vdW-DF-cx predicts that the (11-20) surface of TaNbN2 (P-6m2) (5.9 Å film) (remark: doubtful: it includes the strain energy of another functional's geometry) has a surface energy of 3.57 J/m^2.
MACE-MPA-0 (machine-learned potential) gives tetragonal HfZr<sub>3</sub>VN<sub>5</sub> (I4mm) (remark: not the ground state) a lowest optical-branch frequency at the BZ center (negative for an imaginary mode) of 82.49 cm⁻¹.